First-principles data

Formula	Symmetry	Case	Theory	Remark	Result
SnPb2SeTe2	P3m1	-	HSE06	-	lattice constant a 4.487 Å; lattice constant c 11.01 Å; density 7.505 g/cm³; mean distance to the nearest neighbour 3.131 Å; shortest distance between two atoms 3.076 Å
Mn3GeSn2	P6/mmm	substitutional Mg impurity at the Sn site (Mg_Sn), 1 in 12	r2SCAN	-	lattice constant a 5.192 Å; lattice constant c 4.629 Å; mean distance from the doped site to its 9 nearest neighbours 2.826 Å; change in volume per atom -0.147 %
orthorhombic yttrium monoaluminate	-	substitutional Ge impurity at the Al site (Ge_Al), 1 in 8	r2SCAN	-	lattice constant a 5.397 Å; lattice constant b 7.430 Å; lattice constant c 5.207 Å; mean distance from the doped site to its 6 nearest neighbours 2.037 Å; change in volume per atom 2.576 %
barium iron tantalate (Ba2FeTaO6)	Fm-3m	substitutional Mn impurity at the Fe site (Mn_Fe), 1 in 4	r2SCAN	not the ground state	lattice constant a 8.112 Å; mean distance from the doped site to its 6 nearest neighbours 2.055 Å; change in volume per atom -0.161 %
SrCuIn3	I4mm	Ba substituting for Sr, 1 in 5	r2SCAN	-	lattice constant a 4.627 Å; lattice constant c 11.77 Å; mean distance from the doped site to its 16 nearest neighbours 3.646 Å; change in volume per atom 1.381 %
copper aluminium ditelluride (CuAlTe2)	I-42d	substitutional Ge impurity at the Te site (Ge_Te), 1 in 16	r2SCAN	-	lattice constant a 6.007 Å; lattice constant c 12.00 Å; mean distance from the doped site to its 4 nearest neighbours 2.443 Å; change in volume per atom -1.222 %
NiMgN	P42/mmc	substitutional Sn impurity at the Mg site (Sn_Mg), 1 in 8	PBEsol	-	lattice constant a 3.469 Å; lattice constant c 6.074 Å; mean distance from the doped site to its 4 nearest neighbours 2.444 Å; change in volume per atom 3.238 %
Ti2HfC3	I4/mmm	-	r2SCAN	-	lattice constant a 3.152 Å; lattice constant c 13.29 Å